- gaseous FeCp(CO)2, name: dicarbonyl(cyclopentadienyl)iron: ωB97X-D3(BJ) zero-point energy 2.791 eV